| compound | case | functional | remark | result |
|---|---|---|---|---|
| Si0.5Ge0.5(100)-2×1 with 1 ML of H (one on every dimer atom) | S atom (in F3S; bonded to 3 F, and to Ge of the surface) of reacted SF4 (split into F3S (on Ge) and F (on Si)), adsorption density 0.82 nm⁻² | PBEsol ΔSCF on r²SCAN+rVV10 geometries | not checked against measurements; one random arrangement of the alloy; other products may be lower; less sure, as electrons probably drifted into a level that the hole pulls down | shift in S 2p3/2 core ionisation energy relative to sulfur attached to 4 F in SF4 gas -6.20 eV |
| bare anatase TiO2(101) | S atom (bonded to H and C, and to Ti of the surface; donating an H bond to O) of intact adsorbed BuSH, coverage 0.86 per nm² | PBEsol ΔSCF on r²SCAN+rVV10 geometries | not checked against measurements | core-level S 2p3/2 binding-energy shift (relative to S bonded to H and C in gaseous BuSH) -0.25 eV |